{"formula": "trigonal PuMgBiO6", "sg": "No. 163", "xc": "r2SCAN", "ab-plane effective electron mass [m_0]": 3.0, "c-axis electron effective mass [m_0]": 1.4}
{"formula": "monoclinic Fe2PbCsBr8", "sg": "No. 8", "xc": "r2SCAN+U+rVV10", "electron effective mass along b [m_0]": 36, "conduction-band effective mass along a [m_0]": 37}
{"formula": "monoclinic MnNiNd2O6", "sg": "No. 14", "xc": "r2SCAN+U", "me* (⊥ ab) [m_0]": 1.4, "electron effective mass along b [m_0]": 1.6, "conduction-band effective mass along a [m_0]": 2.1}
{"formula": "PbO", "sg": "P63mc", "xc": "r2SCAN+rVV10", "ab-plane effective electron mass [m_0]": 0.60, "c-axis electron effective mass [m_0]": 0.47}
{"formula": "orthorhombic ErNaGeO4", "sg": "No. 62", "xc": "r2SCAN", "conduction-band effective mass along a [m_0]": 0.42, "c-axis electron effective mass [m_0]": 0.45, "electron effective mass along b [m_0]": 0.46}
{"formula": "wadeite-type TiRb2Si3O9", "xc": "r2SCAN", "c-axis electron effective mass [m_0]": 1.8}
{"formula": "rhombohedral Zn2SiO4", "sg": "No. 148", "xc": "r2SCAN", "ab-plane effective electron mass [m_0]": 0.40, "c-axis electron effective mass [m_0]": 0.38}
{"formula": "tetragonal Ta3Sr2FrO10", "sg": "No. 123", "xc": "r2SCAN", "ab-plane effective electron mass [m_0]": 0.30}
{"formula": "rhombohedral RhIn3Na3O8", "sg": "No. 166", "xc": "r2SCAN", "ab-plane effective electron mass [m_0]": 3.2}
{"formula": "monoclinic Y3LaS6", "sg": "No. 11", "xc": "r2SCAN", "electron effective mass along b [m_0]": 0.46, "electron effective mass me* at 14° from the (001) normal [m_0]": 0.90, "electron m* at 14° relative to the a axis [m_0]": 1.5}
{"formula": "monoclinic UMgF5", "sg": "No. 15", "xc": "r2SCAN+U", "electron effective mass along b [m_0]": 0.54, "c-axis electron effective mass [m_0]": 0.55, "me* (⊥ bc) [m_0]": 0.57}
{"formula": "C12H12Br2N8", "sg": "C2/c", "xc": "r2SCAN+rVV10", "electron m* at 6° relative to the a axis [m_0]": 5.0, "electron effective mass along b [m_0]": 12, "electron effective mass me* at 6° from the (001) normal [m_0]": 18}
{"formula": "ZnMnGa4Se8", "sg": "C2", "xc": "r2SCAN+rVV10", "electron effective mass along a direction 3° from [001] [m_0]": 0.19, "electron effective mass at 3° from the normal to the bc plane [m_0]": 0.22, "electron effective mass along b [m_0]": 0.25}
{"formula": "orthorhombic Fe2LaSr3O8", "sg": "No. 38", "xc": "r2SCAN+U", "electron effective mass along b [m_0]": 0.15, "conduction-band effective mass along a [m_0]": 0.40}
{"formula": "CsKNi2Cl8", "sg": "R-3", "xc": "r2SCAN+U+rVV10", "ab-plane effective electron mass [m_0]": 14, "c-axis electron effective mass [m_0]": 34}
{"formula": "monoclinic TiIn2SrF8", "sg": "No. 10", "xc": "r2SCAN+U+rVV10", "electron effective mass at 20° from the normal to the bc plane [m_0]": 2.1, "electron effective mass along a direction 20° from [001] [m_0]": 4.8, "electron effective mass along b [m_0]": 5.8}